DFT results

SiO2(101) (α-cristobalite, 4.9 single silanols/nm²), loss peak (mostly the O-H stretch of weakly hydrogen-bonded OH bonded to Si) in the infrared difference spectrum (after less before, reacting groups only, field normal to the surface, 20 cm-1 line width) of the step O-SiMe3* + SiH2Cl2 → O-SiH2Cl* + SiMe3Cl (earlier: SiMe3(NMe2) binds at O-H and loses NMe2 as HNMe2), 1.6 nm² cell | r2SCAN+rVV10 (remark: not checked against measurements; the product may have lower forms) | IR int. loss (normalized per cell, height-matched single line): 17 km/mol